DFT results

The reaction O-[C4H12NSi]* + Hf(NMe2)4 → O-Hf(NMe2)3* + [C4H12NSi]NMe2 (Hf(NMe2)4 = tetrakis(dimethylamido)hafnium) at a full inhibitor layer of bis(dimethylamino)dimethylsilane (bound by SiMe2(NMe2)2 + H* → SiC4H12N* + C2H7N; 2.0 per nm²), less one molecule per cell, on β-Si3N4(0001) with mixed OH/NH termination (6.0 and 6.0 groups per nm², respectively) (simulation cell cross-section 1.50 nm²) was studied in HSE06-D3(BJ)//r2SCAN+rVV10 (remark: not checked against measurements; a structure isn't fully relaxed; from a constrained structure, not a true saddle; the slab has a lower form; the true top may be higher), where its transition-state energy (relative to the separated reactants) equals 0.74 eV and its activation barrier (from the adsorbed state) equals 1.95 eV.